Q: What does r²SCAN give for a Zn atom (bonded to 4 O; 2.58 Å from the defect) at interstitial H (charge -1; as a hydroxyl; nearest metals Ga at 2.2 Å, Zn at 2.2 Å, Ga at 2.5 Å, Zn at 2.6 Å and In at 3.1 Å) in amorphous In-Ga-Zn-O (In:Ga:Zn = 4:2:3) (remark: such values missed their lab check; a learned potential made the glass; metals trap two of the electrons, and in HSE06 such forms are almost never as stable as charge +1; includes a lasting rearrangement of the glass)?
A: The ⁶⁷Zn C_Q is 46.6 MHz and the quadrupole asymmetry parameter η is 0.05.

Q: What does rev-vdW-DF2 give for the reaction Ru(CH2CHCHCH2)(PhEt)* + O* → Ru(CH2CHCCH2)(PhEt)* + OH* on Ru(10-15) (PhEt: ethylbenzene)?
A: The C-H separation at the saddle point for the dissociating bond is 1.50 Å, the length of the forming H-O bond in the transition state is 1.28 Å, the magnitude of the TS imaginary frequency with the slab atoms held fixed is 1661 cm^-1, the net atomic Bader charges summed over the adsorbate in the transition state is -1.28 e and the ZPE correction to the forward barrier is -0.16 eV.

Task: estimate the rev-vdW-DF2 result for MoO(OH)Cl₂(a) → MoO₂Cl₂(a) + H(a) on the Si-terminated (112) face of the tetragonal polymorph of MoSi₂.
Answer: O-H separation at the saddle point for the dissociating bond 1.39 Å, magnitude of the TS imaginary frequency with the slab atoms held fixed 1379 cm^-1, net atomic Bader charges summed over the adsorbate in the transition state -2.81 e and ZPE correction to the forward barrier -0.19 eV

Q: What does r²SCAN give for the copper interstitial in 4H-SiC (4H, q = +1) (remark: such values missed their lab check)?
A: The initial-state C 1s core-level binding-energy shift relative to the perfect crystal, averaged over 4 atoms 2.0 Å from the defect center is 1.06 eV and the initial-state C 1s core-level binding-energy shift relative to the perfect crystal, averaged over 5 atoms 3.6 Å from the defect center is 0.41 eV.

Q: What does RPBE//PBE0-D3(BJ) give for the gas-phase reaction CH3CH2NHCH3 → CH3CH2NH + CH3 (remark: not checked against measurements)?
A: The molar reaction enthalpy at 298 K is 297.2 kJ/mol.

Q: What does r2SCAN ΔSCF on HSE06 geometries give for a Zn atom (bonded to 1 H at 1.70 Å and 3 O at 1.94 to 2.12 Å; bonded to the added H; 0.4 Å into the amorphous InGaZn4O7 from the interface) at an O vacancy with added 2 H (charge +2; 1.2 Å into the amorphous Al2O3 from the interface) in a stack of a-Al₂O₃-coated a-InGaZn₄O₇ (remark: atoms' shifts narrowly missed their lab check; one small model of the interface; includes a wider rearrangement of the stack)?
A: The Zn 2p CLS vs. mean BE inside defect-free a-InGaZn₄O₇ is 1.15 eV.

Task: estimate the a collision-limit estimate on ωB97M-V//PBE0-D3(BJ) result for the gas-phase reaction Rh(hfac)(cod) → Rh(cod) + hfac (cod: 1,5-cyclooctadiene, hfac: hexafluoroacetylacetonato) (remark: not checked against measurements).
Answer: log10 of the upper-bound first-order rate constant (s⁻¹) in the high-pressure limit at 200 °C -28.5, log10 of the upper-bound first-order rate constant (s⁻¹) in the high-pressure limit at 300 °C -19.6 and log10 of the upper-bound first-order rate constant (s⁻¹) in the high-pressure limit at 400 °C -13.4

Task: estimate the r2SCAN+rVV10 result for polar Pca2₁ Hf₀.₅Zr₀.₅O₂ containing Pb on 3.12% of cation sites together with compensating O-site vacancies on 1.56% of O sites (no applied stress, random alloy modelled by one Zr₁₆Hf₁₅PbO₆₃ SQS, single-domain, axis convention: 1 the longest axis, 3 parallel to P on the fluorite-referenced branch) (remark: not checked against measurements).
Answer: piezoelectric stress coefficient e33 -1.44 C/m², piezoelectric stress coefficient e31 -1.61 C/m², piezoelectric stress coefficient e32 -1.75 C/m², piezoelectric stress coefficient e15 -0.24 C/m² and piezoelectric stress coefficient e24 0.66 C/m²

Q: What does r2SCAN with half a core hole give for an O atom (neighbours Zn at 1.93 Å (which has 4 O), Zn at 1.94 Å (4 O), Zn at 2.05 Å (4 O), In at 2.26 Å (5 O)) in amorphous In-Zn-O with In:Zn = 1:3 (pristine structure from quench run 1, 1 eV line broadening, absolute energy scale set by the measured peak of ZnO) (remark: not checked against measurements; a learned potential made the glass)?
A: The oxygen K-edge photoabsorption cross section at peak 1 of 3 is 1.15 Mb, the σ_abs at O K-edge peak 2 of 3 is 1.26 Mb and the σ_abs at the 3rd of 3 O K-edge peaks is 0.67 Mb.

Task: estimate the PBE0-D3(BJ)//ωB97X-D3(BJ) result for the gas-phase dissociative ionization e⁻ + WO3 → WO2 + O⁺ + 2 e⁻ (remark: not checked against measurements).
Answer: reaction threshold energy from thermochemistry at 0 K 19.91 eV

Q: What does PBEsol on HSE06 geometries give for a C dangling bond (backed by three Si) (charge 0; spin moment 1 μB; 1.0 Å into the 4H-SiC from the interface at the C face (000-1) of 4H-SiC; nearest its centre are C at 0.0 Å, Si at 1.8 Å and Si at 1.8 Å) in a stack of SiO₂/4H-SiC stack with (0001) and (000-1) interfaces (model 4) (remark: atoms' shifts narrowly missed their lab check; one small model of the interface)?
A: The initial-state shift in the 1s binding energy of one oxygen atom caused by the defect centered 3.0 Å away is -0.02 eV, the change in C 1s binding energy on introducing the defect (initial-state model, 4-atom average at 3.1 Å from the defect centre) is 0.00 eV, the initial-state shift in the 1s binding energy of one carbon atom caused by the defect centered 3.2 Å away is 0.03 eV and the initial-state shift in the 2p binding energy of one silicon atom caused by the defect centered 3.3 Å away is -0.05 eV.

Task: estimate the r²SCAN result for the Zr vacancy on Al-terminated L12 Al3Zr(110) (ideal cut, lowest-energy termination) (remark: not checked against measurements).
Answer: effective formation energy, measured from the perfectly stoichiometric bulk crystal at 300 °C 1.38 eV

Q: What does rev-vdW-DF2//r2SCAN+rVV10 give for dicobalt hexacarbonyl tert-butylacetylene adsorbed on hydroxylated bixbyite Y2O3(111), with 3.1 bridging OH per nm² (associative (non-dissociative) adsorption at 0.52 nm⁻²) (remark: not checked against measurements)?
A: The E_ads (negative for stable adsorption) is -1.59 eV.

Task: estimate the r²SCAN result for a Zn atom (bonded to 5 O; 3.44 Å from the defect) at interstitial H (charge -1; as a hydroxyl; nearest metals Zn at 2.1 Å, In at 2.5 Å, In at 2.5 Å, In at 2.6 Å and In at 3.2 Å) in amorphous In-Zn-O with In:Zn = 5:1 (remark: not checked against measurements; a learned potential made the glass; it may ionize in a larger cell; metals trap two of the electrons, and in HSE06 such forms are almost never as stable as charge +1; without the cell's charged background, about 0.2 eV higher per unit of positive charge; with the core hole its sign may differ).
Answer: initial-state zinc 1s core-electron binding energy minus its mean value in the film without defects -0.01 eV and initial-state Zn 1s core-level binding energy shift relative to the same atom in the defect-free structure 0.06 eV

Task: estimate the LAK on r2SCAN geometries result for an O atom (bonded to 2 In and 1 Ga; 3.99 Å from the defect) at an O vacancy (charge +2; the missing O was bonded to 1 In and 2 Ga; nearest metals Ga at 2.0 Å, In at 2.4 Å, Ga at 2.6 Å, Zn at 2.6 Å and In at 3.2 Å) in amorphous In-Ga-Zn oxide (In:Ga:Zn = 1:2:1) (remark: such values missed their lab check; a learned potential made the glass; includes a lasting rearrangement of the glass).
Answer: C_Q(¹⁷O) 5.18 MHz

Task: estimate the PBEsol result for wurtzite AlN with 16.7% In and 16.7% Gd on the cation sublattice (zero pressure, one Al₃₂In₈Gd₈N₄₈ SQS).
Answer: piezoelectrically stiffened longitudinal sound velocity along the c axis 7.39 km s⁻¹

Task: estimate the PBE0-D3(BJ)//ωB97X-D3(BJ) result for the gas-phase dissociative electron attachment e⁻ + HfMeCl → HfMe + Cl⁻ (remark: not checked against measurements).
Answer: reaction threshold energy from thermochemistry at 0 K 1.68 eV

Task: estimate the HSE06-D3(BJ) result for the band of the antisymmetric N-H stretch of hydrogen-bonded NH2 bonded to Si (6 modes per cell) on NH₂/NH-terminated β-Si₃N₄(101̄0) (4.5 NH₂ nm⁻², 4.5 NH nm⁻²) (cell covering 1.3 square nanometres) (remark: such values missed their lab check in r2SCAN+rVV10).
Answer: intensity-weighted average harmonic wavenumber 3581 cm^-1

Q: What does r2SCAN with a full core hole give for a random O atom in amorphous In-Ga-Zn-O (In:Ga:Zn = 1:1:2) (pristine) (remark: such values missed their lab check; a learned potential made the glass)?
A: The site-averaged O K-edge NEXAFS centroid for the 3 atoms with a first coordination shell of 2 Ga and 1 Zn (528–548 eV window, 1 eV broadening, calibrated to the experimental peak position of ZnO) is 538.76 eV, the site-averaged O K-edge NEXAFS centroid for the 4 atoms with a first coordination shell of 1 Ga and 2 Zn (528–548 eV window, 1 eV broadening, calibrated to the experimental peak position of ZnO) is 538.51 eV, the mean O K-edge centroid energy for O bonded to 1 In, 1 Ga and 1 Zn (6 sites, 528–548 eV window, 1 eV broadening, calibrated against the experimental ZnO peak) is 538.51 eV and the site-averaged O K-edge NEXAFS centroid for the 5 atoms with a first coordination shell of 1 In and 3 Zn (528–548 eV window, 1 eV broadening, calibrated to the experimental peak position of ZnO) is 538.62 eV.

Q: What does optB88-vdW on rev-vdW-DF2 geometries give for an ordered monolayer of the phosphonic acid C12H27O3P (R-PO(OH)2 → RPO3H* + H*, R = dodecyl, H* on a surface anion) on clean (0001) facet of α-phase Al₂O₃ (surface density 2.56 molecules per nm², 1 in each cell) (remark: not checked against measurements; protons moved, so the layer isn't quite the equation's product; includes a rearrangement of the surface)?
A: The reaction energy per molecule relative to the uncoated surface and gas-phase molecules (negative = favorable) is -5.65 eV.

Q: What does r2SCAN+rVV10 give for Cr on B's site in h-BN (P63/mmc)?
A: The net atomic charge of Cr from Bader analysis, defect charge state +1 is 1.72 e and the net atomic charge of Cr from Bader analysis, defect charge state 0 is 1.56 e.

Q: What does B2GP-PLYP-D3(BJ)//ωB97X-D3(BJ) give for the gas-phase dissociative electron attachment e⁻ + Si(OH)(OEt) → Si(OEt)⁻ + OH (remark: not checked against measurements)?
A: The reaction threshold energy from thermochemistry at 0 K is 4.91 eV.

Q: What does BEEF-vdW on rev-vdW-DF2 geometries give for an ordered monolayer of the thiol C2H6S (R-SH → RS* + ½ H2, R = ethyl) on bare W(110) surface (surface density 3.54 molecules per nm², 1 in each cell) (remark: not checked against measurements)?
A: The reaction energy per molecule relative to the uncoated surface and gas-phase molecules (negative = favorable) is -2.23 eV and the work function Φ of the uncoated substrate is 5.06 eV.

Q: What does r2SCAN+rVV10 give for the band of the bend of NH bonded to two Si (mixed with the antisymmetric Si-N stretch of NH bonded to two Si; 4 modes per cell) on amorphous Si2N2O with 1.7 NH2, 3.4 OH and 3.4 NH per nm² (1.2 nm² cell) (remark: such values missed their lab check in r2SCAN+rVV10; one small patch, and a learned potential made the glass)?
A: The intensity-weighted average harmonic wavenumber is 1155 cm^-1 and the harmonic band position after H → D exchange is 1023 cm^-1.

Task: estimate the harmonic transition-state theory on optB88-vdW//rev-vdW-DF2 result for the reaction Ir(EtCp)(cod)* → Ir(cyclo[C(CHCH3)CHCHCHCH])(cod)* + H* on Ir(111) precovered with 0.6 (EtCp) per nm² (1.61 nm² cell, cod: 1,5-cyclooctadiene) (remark: the same calculation in rev-vdW-DF2 missed its lab check on clean surfaces' barriers; may be too fast, as any rise to the separated fragments isn't counted).
Answer: log₁₀ of the forward rate constant kf (s⁻¹) at 200 °C 3.3, log₁₀ of the forward rate constant kf (s⁻¹) at 300 °C 5.0 and log₁₀ of the forward rate constant kf (s⁻¹) at 400 °C 6.1

Q: What does RPBE//rev-vdW-DF2 give for the reaction H2* → 2 H* on Al-terminated θ-CuAl2(001) precovered with 9.6 Cl per nm² (1.46 nm² of surface per periodic cell) (remark: the layer has a lower arrangement that the search missed; the saddle has no imaginary mode on a rigid slab; the surface itself rearranges; may include a further rebuilding of the surface; DFT didn't follow the whole path)?
A: The transition-state energy referenced to the vapor-phase reactant is 1.20 eV.

Q: What does r²SCAN give for layer-ordered Zr-doped m-HfO₂ (P21/c, 25% of cations, consecutive cation planes filled in turn normal to the polar phase's a direction) (Hf₂₄Zr₈O₆₄ cell at its equilibrium lattice parameters)?
A: The calculated bandgap (counting any defect levels) is 4.30 eV.

Task: estimate the DD-r2SCAN result for a defect pair of silicon-site boron and an oxygen vacancy in zircon-type HfSiO₄ (global-minimum configuration found for each charge state) (remark: the supercell may bias an open shell's anisotropy; not checked against measurements).
Answer: lowest eigenvalue of the elastic dipole tensor in charge state 0 (positive for lattice expansion) -12.8 eV, P2 (q = 0), elastic dipole tensor eigenvalue with P1 ≤ P2 ≤ P3 (positive for expansion) -8.0 eV and largest principal value of the elastic dipole tensor in charge state 0 (positive for lattice expansion) -3.6 eV

Q: What does PBEsol give for the band of the antisymmetric Si-O stretch of OH bonded to Si (mixed with the bend of OH bonded to Si; motion of the slab's own bonds; one mode per cell) at the reacting site before the step O-H* + SiMe3Cl → O-SiMe3* + HCl on SiO₂ (amorphous, surface OH: 4.1 nm⁻²) (cell covering 1.5 square nanometres) (remark: not checked against measurements; one small patch, and a learned potential made the glass; rough, from few k-points)?
A: The IIR per cell (in-plane, x + y) is 200 km/mol.

Task: estimate the harmonic transition-state theory on optB88-vdW//rev-vdW-DF2 result for TiCl₄(ads) → TiCl₃(ads) + Cl(ads) on Al-terminated Al₃Ti(110) (remark: the same calculation in rev-vdW-DF2 missed its lab check on barriers).
Answer: log₁₀ of the forward rate constant kf (s⁻¹) at 200 °C 7.7, log₁₀ of the forward rate constant kf (s⁻¹) at 300 °C 8.7, log₁₀ of the forward rate constant kf (s⁻¹) at 400 °C 9.4, log10 of the reverse rate coefficient in s⁻¹ per surface site at 300 °C, for unit coverages of the reacting species 11.2 and common logarithm of the reaction probability per molecule striking the surface from the gas at 300 °C 0.0

Task: estimate the ωB97M-V without VV10//ωB97X-D3(BJ) result for gaseous Ta(NEt2)2 (name: bis(diethylamido)tantalum).
Answer: dipole moment 0.67 D

Task: estimate the r2SCAN+rVV10 result for a free-standing (11-20) film of 3 cation layers cut from wurtzite (P63mc) AlN (bare) (remark: not checked against measurements).
Answer: polar displacement at the film center normalized to the bulk value (along the bulk polar direction) 109 %, magnitude of the in-plane relative cation–anion displacement in the middle of the slab 0.638 Å and magnitude of the cation off-centring relative to the anions, perpendicular to the surface, at the centre of the film 0.000 Å